First-principles data

Task: estimate the LDA result for Sb substituting for W in 2H-WSe2 [P63/mmc] (1 in 8) (remark: doubtful).
Answer: total magnetic moment per cell 0.007 μB and largest on-site spin moment 0.000 μB

Task: estimate the PBE result for a neutral Zn-site vacancy in MgZnSn₂O₆ [R3] (40-atom simulation cell).
Answer: total magnetic moment per cell 2 μB and largest on-site spin moment 0.251 μB

Q: What does HSE06@PBE give for a neutral Y-site vacancy in YTaO₄ [P2₁] (24-atom simulation cell) (remark: doubtful)?
A: The total magnetic moment per cell is 1 μB and the largest on-site spin moment is 0.240 μB.

Q: What does rVV10 give for a Cl dopant on an O site (site 3 of 3) in CrO₃ [Ama2] (1 in every 24 substituted)?
A: The total magnetic moment per cell is 1 μB and the largest on-site spin moment is 0.214 μB.